DFT results

| formula | symmetry | method | remark | result |
|---|---|---|---|---|
| GdAl23Ge6O48 | No. 6 | PBE0 | the magnetic order is undecided | maximum local moment m_max 6.81 μ_B; volume magnetization μ_0M 0.11 T |
| Zr8TiNbZn2Sb4 | No. 5 | r2SCAN+rVV10 | the magnetic order is undecided | maximum local moment m_max 0.33 μ_B; volume magnetization μ_0M 0.00 T; modulus of the electron spin polarization P(E_F) 0.00 %; magnetic energy difference ΔE = E_other − E_FM (lowest-energy other order) -1 meV per magnetic atom |
| TiNbRh2 | I4/mmm | DFT (r2SCAN) | the magnetic order is undecided | maximum local moment m_max 0.29 μ_B; volume magnetization μ_0M 0.00 T; modulus of the electron spin polarization P(E_F) 0.00 %; magnetic energy difference ΔE = E_other − E_FM (lowest-energy other order) -1 meV per magnetic atom |
| Co2Ge3SbO12 | No. 35 | r2SCAN+U | - | maximum local moment m_max 0.90 μ_B; magnetic energy difference ΔE = E_other − E_FM (lowest-energy other order) -3 meV per magnetic atom |
| Ga8Ti7WO28 | No. 1 | hybrid DFT (HSE06) | the magnetic order is undecided | maximum local moment m_max 0.69 μ_B; volume magnetization μ_0M 0.04 T |
| Ba4CaGa2Sb | No. 140 | DFT (r2SCAN) | - | maximum local moment m_max 0.13 μ_B; volume magnetization μ_0M 0.04 T; modulus of the electron spin polarization P(E_F) 99 % |
| GaVSiO5 | No. 62 | DFT (r2SCAN) | - | maximum local moment m_max 1.50 μ_B; volume magnetization μ_0M 0.00 T; magnetic energy difference ΔE = E_other − E_FM (lowest-energy other order) -34 meV per magnetic atom |
| NbSiSe3 | R-3 | r2SCAN+rVV10 | - | maximum local moment m_max 1.04 μ_B; volume magnetization μ_0M 0.00 T; magnetic energy difference ΔE = E_other − E_FM (lowest-energy other order) -61 meV per magnetic atom |
| Cu3Ge2Nb2O12 | Pn-3 | r2SCANh | the magnetic order is undecided | maximum local moment m_max 0.72 μ_B; volume magnetization μ_0M 0.00 T; magnetic energy difference ΔE = E_other − E_FM (lowest-energy other order) 0.0 meV per magnetic atom |
| NaRuO4 | No. 88 | hybrid DFT (HSE06) | - | maximum local moment m_max 0.38 μ_B; volume magnetization μ_0M 0.00 T; magnetic energy difference ΔE = E_other − E_FM (lowest-energy other order) -14 meV per magnetic atom |
| Li2Zn11Ni9Al2O24 | P-3m1 | r2SCAN+U | - | maximum local moment m_max 1.68 μ_B; volume magnetization μ_0M 0.00 T; magnetic energy difference ΔE = E_other − E_FM (lowest-energy other order) -7 meV per magnetic atom |
| TiAl12 | No. 176 | DFT (r2SCAN) | the magnetic order is undecided | maximum local moment m_max 0.33 μ_B; volume magnetization μ_0M 0.00 T; modulus of the electron spin polarization P(E_F) 0.00 %; magnetic energy difference ΔE = E_other − E_FM (lowest-energy other order) -2 meV per magnetic atom |